When the (11-20) face of MnNiF6 [R-3] (9.9 Å thick) is calculated with LDA+U, the largest on-site spin moment is 3.291 μ_B.
We ran r²SCAN on a lead substitutional on tin in Zn2SnGeAs4 [I-4] (on 1 of 5 sublattice sites) and found that its lattice parameter a is 5.774 Å, its c-axis length is 11.52 Å, its average nearest-neighbor distance at the 4-coordinate dopant site is 2.690 Å and its relative change in mean atomic volume is 0.524 %.